DFT results

* gas-phase conversion of SnCl2 to Sn(SiHCl2)Cl via silylation by SiH2Cl2 with release of HCl: ωB97X-D3(BJ) Sn-Si distance (new bond in the first product) 2.58 Å, Sn-Si Mayer bond order (new bond in the first product) 0.89, Hirshfeld charge on the Sn in the first product 0.34 e, H-Cl distance (new bond in the second product) 1.28 Å, H-Cl Mayer bond order (new bond in the second product) 0.99